Calculated properties

Task: estimate the DFT-r2SCAN result for an In atom (with a share of the trapped electrons; neighbours O at 2.07, 2.15 and 2.42 Å; nearest metal Zn at 2.80 Å; 2.72 Å from the defect) at interstitial H (charge -1; as a hydroxyl; nearest metals Zn at 2.5 Å, Zn at 2.6 Å, In at 2.7 Å, In at 2.8 Å and Zn at 2.9 Å) in amorphous In-Ga-Zn oxide (In:Ga:Zn = 1:1:4) (remark: such values missed their lab check, which had only other elements; a learned potential made the glass; it may ionize in a larger cell; metals trap two of the electrons, and in HSE06 such forms are almost never as stable as charge +1).
Answer: quadrupole coupling C_Q of ¹¹⁵In -430 MHz and field-gradient asymmetry η 0.57

Task: estimate the DFT-r2SCAN result for the H_i–F_N center in wurtzite GaN (net charge +1 e).
Answer: Bader charge of Ga (one atom 1.9 Å from the defect's centre) 1.56 e, Bader charge of Ga (one atom 2.1 Å from the defect's centre) 1.52 e, Bader charge of Ga (mean over 2 atoms 2.4 Å from the defect's centre) 1.67 e, Bader charge of N (mean over 2 atoms 3.0 Å from the defect's centre) -1.60 e, Bader charge of N (mean over 3 atoms 3.1 Å from the defect's centre) -1.60 e and Bader charge of Ga (one atom 3.1 Å from the defect's centre) 1.63 e

Task: estimate the r2SCAN-D4//ωB97X-D3(BJ) result for the gas-phase ion-pair formation e⁻ + CH2OMe → OCH3⁺ (rearranged) + CH2⁻ + e⁻ (parent molecule: methoxymethyl radical) (remark: not checked against measurements).
Answer: thermochemical threshold energy at 0 K 10.81 eV

Task: estimate the LAK + Landauer transport result for Σ3 (112)[1-10] symmetric tilt grain boundary of CsCl-structured RuAl with substitutional W on Ru sites (solute coverage of 4.59 nm⁻²) (remark: the same calculation in r2SCAN missed its lab check on pure metals' clean boundaries; the solute changed the boundary's structure; may not be converged).
Answer: specific resistance added to the clean boundary's 0.849 fΩ m², specific resistance 1.55 fΩ m², mean electron reflection probability 67.9 % and Landauer conductance per area 0.4389 ×10¹⁵ S/m²

Q: What does HISS give for Ga_P in zinc-blende InP in F-43m, cubic (M_tot = 0 μ_B at q = +4, M_tot = 1 μ_B at q = +3, metastable state at q = +3) (remark: it has rearranged away from the named sites; one charge is never the lowest (negative U); such values missed their lab check)?
A: The emission width at 0 K (electron capture at charge +4) is 0.10 eV.

Q: What does RPBE//rev-vdW-DF2 give for PF on a NiSi(010) surface terminated by both Ni and Si atoms (indexed with b < a < c) (remark: the same calculation in rev-vdW-DF2 missed its lab check)?
A: The formation energy (against HF(g), PH3(g) and H2(g)) is -1.12 eV.

Task: estimate the rev-vdW-DF2//r2SCAN+rVV10 result for the reaction Cl* + H* → HCl(g) (recombinative desorption) at two top atoms that surface each other across a trough (Si-Cl and Si-H) on H/Si(110) surface, H-covered everywhere but the reaction site (1.25 nm² supercell) (remark: r2SCAN+rVV10 missed its lab check on barriers).
Answer: activation barrier 2.76 eV, reverse barrier (from the adsorbed products) -0.07 eV and overall barrier (largest rise from any state to a later one, desorption included) 3.07 eV

Task: estimate the BEEF-vdW on rev-vdW-DF2 geometries result for an ordered monolayer of the thiol C6H6S (R-SH → RS* + ½ H2, R = phenyl) on pristine TiN(100) (remark: not checked against measurements; a small difference, which magnifies errors).
Answer: reaction energy per added molecule (on going from 3.20 to 3.74 per nm², negative if favourable) -1.0 eV and reaction energy per added molecule (on going from 3.74 to 4.48 per nm², negative if favourable) 0.3 eV

Q: What does r2SCAN with semicore states give for an O atom (bonded to 4 In at 2.16 to 2.32 Å) in non-crystalline In–Ga–Zn oxide with [In]:[Ga]:[Zn] = 10:1:1 (pristine, quenched model 2) (remark: such values missed their lab check; a learned potential made the glass)?
A: The quadrupole coupling C_Q of ¹⁷O is 2.59 MHz.

Task: estimate the PBE0-D3(BJ)//ωB97X-D3(BJ) result for electron-impact dissociative attachment of WOBr4 gas forming WOBr3 and Br⁻ (remark: not checked against measurements).
Answer: thermochemical threshold energy at 0 K -1.08 eV

Task: estimate the HSE06 on r2SCAN geometries result for InGaZnO4 (space group R3m) doped with 1.4×10²¹ cm⁻³ Zr on 11.1% of the In sites (crystalline, Ga and Zn in distinct layers, ordered neutral dopants, lattice constants fixed at pristine r2SCAN values, SOC neglected) (remark: not checked against measurements).
Answer: Fermi level above the conduction band edge (undoped host with as many electrons in rigid bands) 1.329 eV and density of states at the Fermi level (undoped host with as many electrons in rigid bands) 2e+21 per eV per cm³

Task: estimate the DFT-r2SCAN result for an O atom (bonded to 1 In and 2 Ga; 3.85 Å from the defect) at interstitial H (charge +1; as a hydroxyl; nearest metals Ga at 2.3 Å, Zn at 2.4 Å, Ga at 2.5 Å, Zn at 2.7 Å and Ga at 2.9 Å) in non-crystalline In–Ga–Zn oxide with [In]:[Ga]:[Zn] = 1:2:1 (remark: not checked against measurements; a learned potential made the glass; without the cell's charged background, about 0.2 eV higher per unit of positive charge; with the core hole its sign may differ).
Answer: initial-state O 1s binding-energy shift (relative to its element's mean in the defect-free film) 0.38 eV and initial-state O 1s binding-energy shift (relative to the same atom without the defect) 0.36 eV

Q: What does ωB97M-V/SMD//B3LYP-D4 with no outer waters give for the aqueous conversion of [Ni(C4H4O5)(H2O)5] (octahedral, triplet, ligand bound by 1 carboxyl O, protonated at alcohol O) to [Ni(C4H4O5)(H2O)4] (octahedral, triplet, ligand bound by 1 alcohol OH and 1 carboxyl O, protonated at coordinated alcohol O) (balanced by liquid water; ligand, in any protonation state: L-malate) (remark: not checked against measurements)?
A: The standard Gibbs energy change at 25 °C is 8.6 kJ/mol.

Task: estimate the r2SCAN+rVV10 result for a superlattice of alternating rutile TiO2 and SnO2 layers in the (001) orientation (3 and 1 cation planes in turn, stress-free, space group Imma) (remark: not checked against measurements).
Answer: mean bond length of Ti 1.952 Å, shortest bond of Ti 1.860 Å, effective coordination number of Ti 5.8, largest displacement of Ti from its ideal site 0.16 Å, mean bond length of Sn 2.051 Å and shortest bond of Sn 2.050 Å

Task: estimate the LAK on r2SCAN geometries result for an O atom (bonded to 2 In and 2 Zn at 2.02 to 2.23 Å) in non-crystalline In–Ga–Zn oxide with [In]:[Ga]:[Zn] = 3:1:2 (pristine, quenched model 2) (remark: such values missed their lab check; a learned potential made the glass).
Answer: quadrupole coupling C_Q of ¹⁷O 3.75 MHz

Q: What does DFT-r2SCAN give for Si-terminated fluorite NiSi2(111) roughened by a half-monolayer strip of its own atoms between two straight steps (cut with its top layer 0.78 Å above the next (Ni) layer, steps about 13.2 Å apart, 100 Å² surface cell) (remark: not checked against measurements)?
A: The fraction of reflected electrons that keep their in-plane wavevector is 0.69 and the fraction of electrons reflected into another band is 0.24.